AuBa4Pt2Zn [P-6m2] by r2SCAN+SOC -> near-Fermi-level density of states (DOS, window half-width ≈ 0.2 eV) 0.696 states/eV per atom
Au2Ga2Sr [P4/nmm] by PBEsol -> near-Fermi-level density of states (DOS, window half-width ≈ 0.2 eV) 0.427 states/eV per atom
AlOZr2 [P6_3/mmc], on the lattice of Ti2AlO by LDA -> near-Fermi-level density of states (DOS, window half-width ≈ 0.2 eV) 0.539 states/eV per atom
BaGaO3 [Pm-3m] by TPSS -> near-Fermi-level density of states (DOS, window half-width ≈ 0.2 eV) 1.118 states/eV per atom
Cu7Cd [Fm-3m], at 5 GPa by WC -> near-Fermi-level density of states (DOS, window half-width ≈ 0.2 eV) 0.309 states/eV per atom
β-Zr [Im-3m] by vdW-DF2 -> near-Fermi-level density of states (DOS, window half-width ≈ 0.2 eV) 2.013 states/eV per atom, average Fermi velocity 3.801 10⁵ m/s
CaGeIn2 [Fm-3m] by HSE06 -> near-Fermi-level density of states (DOS, window half-width ≈ 0.2 eV) 0.282 states/eV per atom, average Fermi velocity 10.75 10⁵ m/s
A15 V3Si [Pm-3n], +0.75% shear strain between [110] and [001] by TM (remark: doubtful: the cell isn't fully relaxed) -> near-Fermi-level density of states (DOS, window half-width ≈ 0.2 eV) 1.471 states/eV per atom, energy relative to the unstrained structure 0.865 meV/atom, τ 0.531 GPa